DFT results

Calculations on an O atom (neighbours Ga at 1.89 Å (which has 4 O), Ga at 2.00 Å (3 O), In at 2.16 Å (5 O); 2.86 Å from the defect) at an O vacancy (charge 0; the missing O was bonded to 1 Ga and 2 Zn; nearest metals Ga at 1.4 Å, Zn at 1.6 Å, Zn at 2.4 Å, Zn at 3.2 Å and In at 3.5 Å) in a-InGaZnO4 (low density, 5.24 g/cc) with DFT (r2SCAN) (remark: not checked against measurements; a learned potential made the glass; with the core hole its sign may differ) yield an initial-state chemical shift of the O 1s binding energy from its mean in the defect-free film of 0.14 eV and an initial-state O 1s core-level shift (CLS) from the same atom's binding energy in the pristine structure of -0.34 eV.